DFT results

At the r2SCAN with half a core hole level, the mean spectrum of 8 random O atoms in amorphous 2:3:1 indium-gallium-zinc oxide (pristine structure from quench run 4, 1 eV line broadening, absolute energy scale set by the measured peak of ZnO) (remark: such values missed their lab check; a learned potential made the glass) shows an oxygen K-edge photoabsorption onset (defined by σ reaching 0.25 Mb) of 532.08 eV, a spectral centroid E_c of the oxygen K-edge absorption in the range 528 to 548 eV of 538.92 eV and an O K-edge absorption peak energy (single peak) of 537.6 eV.
According to LAK ΔSCF on r2SCAN geometries, a Zn atom (with a share of the trapped electrons; neighbours O at 1.98, 2.17 and 2.20 Å; nearest metal In at 2.58 Å; 1.57 Å from the defect) at an O vacancy with one H 3.0 Å away (charge -1; as H on metal; the missing O was bonded to 1 In, 1 Ga and 1 Zn; the metals nearest to the vacant site are Zn at 1.6 Å, In at 2.0 Å, Ga at 2.5 Å, Zn at 3.1 Å and Zn at 3.5 Å) in amorphous InGaZnO4 quenched at 270 K/ps (remark: not checked against measurements; a learned potential made the glass; it may ionize in a larger cell; metals trap two of the electrons, and in HSE06 such forms are almost never as stable as charge +1; includes a lasting rearrangement of the glass; without the cell's charged background, about 0.2 eV higher per unit of positive charge) has a Zn 2p chemical shift in binding energy, referenced to the average of all Zn sites in the defect-free film of -0.03 eV.